Computed values

Task: estimate the GGA-PBEsol result for the (210) surface of ZrRuBeSi (F-43m) (remark: may be polar).
Answer: surface energy 1.75 J m-2

Task: estimate the r²SCAN+rVV10 result for the (11-20) BiSbS3 surface (No. 160).
Answer: surface energy 0.48 J m-2